Simulation summary

DFT (PBEsol) gives MgCdZnHgTe₄ in Pmm2 (remark: without LO-TO splitting) a highest zone-center phonon frequency of 273 cm⁻¹.

DFT (PBEsol) gives HfPdNiGa in F-43m (remark: without LO-TO splitting) a highest zone-center phonon frequency of 168 cm⁻¹.